We ran r2SCAN+rVV10 on a W atom (in F5W; bonded to 5 F, and to 2 O of the surface) of reacted WF6 (split into F5W (on Al and O) and F (on Al)) on bare amorphous Al2O3 substrate (coverage 0.90 per nm²) (remark: one small patch, and a learned potential made the glass; other products may be lower) and found that its shortest bond length W-F is 1.84 Å, its longest bond length W-F is 2.12 Å, its shortest bond length W-O (to the surface) is 1.89 Å, its longest bond length W-O (to the surface) is 2.02 Å and its height above the adsorbate-free surface's top heavy atom is 1.5 Å.